Calculated properties

Formula & System & Method & Remark & Result \\
\hline
amorphous Ga-Zn oxide (Ga:Zn = 5:1) & O atom (of a hydroxyl; neighbours Ga at 1.88 Å (which has 4 O), Ga at 1.91 Å (5 O); H at 0.997 Å; 1.0 Å from the defect) at interstitial H (charge +1; as a hydroxyl; nearest metals Ga at 2.5 Å, Ga at 2.6 Å, Ga at 2.6 Å, Ga at 2.7 Å and Ga at 3.3 Å) & HSE06 on r²SCAN geometries & such values missed their lab check; a learned potential made the glass; includes a lasting rearrangement of the glass & ¹⁷O C_Q 6.66 MHz; quadrupolar asymmetry parameter ηQ 0.49 \\
amorphous Ga-Zn oxide (Ga:Zn = 1:5) & O atom (bonded to 1 Ga and 3 Zn; 3.39 Å from the defect) at an O vacancy holding two H (charge +2; as one H on metal and a hydroxyl; the missing O was bonded to 4 Zn; nearest metals Zn at 1.9 Å, Zn at 1.9 Å, Zn at 2.3 Å, Zn at 2.9 Å and Zn at 3.1 Å) & LAK on r²SCAN geometries & such values missed their lab check; a learned potential made the glass & ¹⁷O C_Q -2.30 MHz \\
non-crystalline In–Ga–Zn oxide with [In]:[Ga]:[Zn] = 1:4:1 & O atom (bonded to 2 Ga and 1 Zn; 3.46 Å from the defect) at interstitial H (charge +1; as a hydroxyl; nearest metals Ga at 2.4 Å, Ga at 2.4 Å, Ga at 2.8 Å, Zn at 3.0 Å and Ga at 3.1 Å) & DFT (r2SCAN) & such values missed their lab check; a learned potential made the glass; the sign means little, as η is near 1 & ¹⁷O C_Q 4.21 MHz; quadrupolar asymmetry parameter ηQ 0.94 \\
a-InZnO (In:Zn = 5:1) & O atom (bonded to 3 In at 2.04 to 2.15 Å), defect-free, quenched sample 4 & r²SCAN with semicore states & such values missed their lab check; a learned potential made the glass & ¹⁷O C_Q 5.31 MHz \\
non-crystalline In–Ga–Zn oxide with [In]:[Ga]:[Zn] = 2:3:1 & O atom (bonded to 2 In and 2 Ga; 3.05 Å from the defect) at an O vacancy with one H 2.9 Å away (charge -1; as H on metal; the missing O was bonded to 2 In and 2 Ga; the metals nearest to the vacant site are Zn at 0.9 Å, In at 2.2 Å, In at 2.4 Å, Ga at 2.6 Å and Zn at 3.4 Å) & LAK on r²SCAN geometries & such values missed their lab check; a learned potential made the glass; metals trap two of the electrons, and in HSE06 such forms are almost never as stable as charge +1 & ¹⁷O C_Q 2.87 MHz \\
non-crystalline In–Ga–Zn oxide with [In]:[Ga]:[Zn] = 4:1:1 & O atom (bonded to 3 In; 2.72 Å from the defect) at interstitial H (charge +1; as a hydroxyl; nearest metals In at 2.4 Å, In at 2.6 Å, In at 2.7 Å, Ga at 2.8 Å and Ga at 2.8 Å) & DFT (r2SCAN) & such values missed their lab check; a learned potential made the glass; includes a lasting rearrangement of the glass & ¹⁷O C_Q 5.77 MHz; quadrupolar asymmetry parameter ηQ 0.12 \\
a-InGaO (In:Ga = 1:2) & O atom (bonded to 3 Ga; 2.37 Å from the defect) at an O vacancy holding one H (charge -1; as H on metal; the missing O was bonded to 1 In and 3 Ga; nearest metals Ga at 1.4 Å, Ga at 2.0 Å, Ga at 2.3 Å, In at 3.1 Å and Ga at 3.3 Å) & LAK on r²SCAN geometries & such values missed their lab check; a learned potential made the glass; metals trap two of the electrons, and in HSE06 such forms are almost never as stable as charge +1 & ¹⁷O C_Q 5.16 MHz \\
amorphous In-Ga-Zn oxide (In:Ga:Zn = 5:1:6) & O atom (bonded to 1 In and 3 Zn; 3.82 Å from the defect) at an O vacancy holding one H (charge -1; as H on metal; the missing O was bonded to 2 In and 2 Zn; nearest metals Zn at 1.8 Å, In at 1.9 Å, In at 1.9 Å, Zn at 2.5 Å and Zn at 3.1 Å) & HSE06 on r²SCAN geometries & such values missed their lab check; a learned potential made the glass; the structure isn't a minimum in HSE06; metals trap two of the electrons, and in HSE06 such forms are almost never as stable as charge +1; the sign means little, as η is near 1 & ¹⁷O C_Q 0.97 MHz \\